r2SCAN+rVV10 gives C6H4O4N2 [P21/c] a shear modulus μ of 6 GPa and a Young's modulus of 15 GPa.
r2SCAN+U predicts that CrNi16O48Sr15 [P1] has a shear modulus μ of 49 GPa and a Young's modulus of 124 GPa.
r2SCAN+rVV10 predicts that Cd8Hg3Se12Ta [P1] has a shear modulus μ of 12 GPa and a Young's modulus of 33 GPa.
r²SCAN gives Al3Mn2Pa3 [C2/m] a shear modulus μ of 59 GPa and a Young's modulus of 148 GPa.
r²SCAN gives Co7Fe3 [C2/m] a shear modulus μ of 110 GPa and a Young's modulus of 280 GPa.
r²SCAN gives EuNNi [P4_2/mmc] a shear modulus μ of 56 GPa and a Young's modulus of 144 GPa.
r²SCAN predicts that Fe3CoAl [R-3m] has a shear modulus μ of 82 GPa and a Young's modulus of 210 GPa.
r2SCAN+rVV10 gives CuGe2P3 [Cc] a shear modulus μ of 59 GPa and a Young's modulus of 147 GPa.